Computed values

Sc₄FeZn₃ (No. 123) was studied in MACE-MPA-0 (machine-learned potential), where its shear modulus (Hill average) equals 41.60 GPa, its Young's modulus (Hill average) equals 104.6 GPa, its elastic constant C11 equals 117.9 GPa, its elastic constant C12 equals 43.86 GPa, its elastic constant C13 equals 56.02 GPa and its elastic constant C33 equals 100.1 GPa.

Within PBEsol, Ga4Al6P5Sb5 (Cm) is found to have a shear modulus (Hill average) of 34.42 GPa, a Young's modulus (Hill average) of 87.66 GPa, a Poisson's ratio (Hill average) of 0.273 and a Vickers hardness (empirical estimate) of 5.198 GPa.

Within SevenNet-l3i5 (machine-learned potential), SiGeBi₆O₁₄ (No. 5) is found to have a shear modulus (Hill average) of 39.00 GPa, a Young's modulus (Hill average) of 106.0 GPa, a highest zone-centre vibration of the computed cell of 624.9 cm⁻¹, a Poisson's ratio (Hill average) of 0.359, a longitudinal speed of sound in a polycrystal of 4.536 km/s and a transverse speed of sound in a polycrystal of 2.127 km/s.

Nb₂Co₂SiGe (No. 115) was studied in PBEsol, where its shear modulus (Hill average) equals 110.4 GPa, its Young's modulus (Hill average) equals 280.7 GPa, its energy of mixing from NbCoGe and NbCoSi in the F-43m structure equals 0.348 meV/atom, its Poisson's ratio (Hill average) equals 0.271, its longitudinal speed of sound in a polycrystal equals 6.792 km/s and its transverse speed of sound in a polycrystal equals 3.805 km/s.

Pd6MnCoPt2Ni14 (Fmm2) was studied in PET-OMat-S (machine-learned potential), where its shear modulus (Hill average) equals 79.20 GPa, its Young's modulus (Hill average) equals 204.0 GPa, its highest zone-centre vibration of the computed cell equals 271.6 cm⁻¹, its energy of mixing from Pd3CoPtNi7 and Pd3MnPtNi7 in the Pmm2 structure equals 0.306 meV/atom, its Poisson's ratio (Hill average) equals 0.288 and its longitudinal speed of sound in a polycrystal equals 4.949 km/s.

Rb₆TeSF₂ (No. 225) was studied in PET-MAD-S 1.6+D3(BJ) (machine-learned potential), where its shear modulus (Hill average) equals 13.13 GPa, its Young's modulus (Hill average) equals 33.23 GPa, its highest zone-centre vibration of the computed cell equals 247.6 cm⁻¹, its Poisson's ratio (Hill average) equals 0.266, its longitudinal speed of sound in a polycrystal equals 3.284 km/s and its transverse speed of sound in a polycrystal equals 1.855 km/s.

Within PET-OMAD-S (machine-learned potential), Sc2Zn (Pnma) is found to have a shear modulus (Hill average) of 37.86 GPa, a Young's modulus (Hill average) of 95.19 GPa, a Poisson's ratio (Hill average) of 0.257, a longitudinal speed of sound in a polycrystal of 5.177 km/s, a transverse speed of sound in a polycrystal of 2.960 km/s and an elastic Debye temperature of 361.4 K.

HfSnPtS2Se4 (Cm) was studied in MACE-MPA-0+D3(BJ) (machine-learned potential), where its shear modulus (Hill average) equals 20.68 GPa, its Young's modulus (Hill average) equals 52.82 GPa, its highest zone-centre vibration of the computed cell equals 306.9 cm⁻¹, its energy of mixing from Sn2PtS2Se4 and Hf2PtS2Se4 in the Cm structure equals 3.067 meV/atom and its Poisson's ratio (Hill average) equals 0.277.